Calculated properties

## CuSbAsO6 (C2/c)
DFT-r2SCAN results
hole mass (at 10° from the normal to the ab plane): 2.8 m_e
hole mass (along b): 3.2 m_e
hole mass (at 10° from a): 4.1 m_e

## K3V5S10 (P1)
DFT-r2SCAN results
hole mass (at 17° from a): 2.9 m_e
hole mass (at 12° from [10−1]): 4.6 m_e
hole mass (at 12° from the normal to the ac plane): 8.0 m_e

## KNa2HfF8 (P2/m)
DFT-r2SCAN results
hole mass (along a): 11 m_e

## C8H26Br6O4S4Te (P-1)
r²SCAN+rVV10 results
hole mass (at 11° from [1−10]): 6.9 m_e
hole mass (at 12° from the normal to the ab plane): 12 m_e
hole mass (at 17° from [110]): 34 m_e

## Ag3ZnF6 (P21/c)
DFT-r2SCAN results
hole mass (along a): 20 m_e
hole mass (along b): 35 m_e

## Bi2CuF12 (P-1)
r²SCAN+rVV10 results
hole mass (at 18° from the normal to the bc plane): 2.2 m_e
hole mass (at 18° from b): 17 m_e
hole mass (at 8° from the normal to the ab plane): 34 m_e

## Ca2CrRuO6 (C2/m)
r²SCAN+U results
hole mass (along b): 2.6 m_e
hole mass (at 8° from c): 3.4 m_e
hole mass (at 8° from the normal to the bc plane): 6.0 m_e

## C18H10FeN6Pd (Pnnm)
r²SCAN+rVV10 results
hole mass (along c): 2.5 m_e
hole mass (along a): 2.9 m_e